Calculated properties

Calculations on Si_ad on Ir/Si-terminated IrSi(010) (MnP prototype) (ideal cut) with RPBE + transition-state theory with r2SCAN vibrations (remark: the same calculation in r2SCAN missed its lab check on pure metals' adatoms; the perfect crystal would probably distort at 0 K; this ideal face wouldn't be stable in equilibrium; the crystal distorts easily, so it may depend on the cell; may not be converged with the cell's size) yield a log10 of the surface mass-transport diffusivity δD in cm³/s at 100 °C (along [100], stoichiometric crystal) of -29.8, a log10 of the surface mass-transport diffusivity δD in cm³/s at 300 °C (along [100], stoichiometric crystal) of -23.0 and a log10 of the surface mass-transport diffusivity δD in cm³/s at 400 °C (along [100], stoichiometric crystal) of -21.2.

With PBEsol + transition-state theory with r2SCAN vibrations, we obtain for the Ni adatom on Ni/Si-terminated fluorite NiSi2(110) (ideal cut) (remark: the same calculation in r2SCAN missed its lab check on pure metals' adatoms; which defect holds an off-stoichiometry is unsure; this ideal face wouldn't be stable in equilibrium) a log10 of the surface mass-transport diffusivity δD in cm³/s at 100 °C (along [-110], stoichiometric crystal) of -41.6, a log10 of the surface mass-transport diffusivity δD in cm³/s at 300 °C (along [-110], stoichiometric crystal) of -30.3 and a log10 of the surface mass-transport diffusivity δD in cm³/s at 400 °C (along [-110], stoichiometric crystal) of -27.2.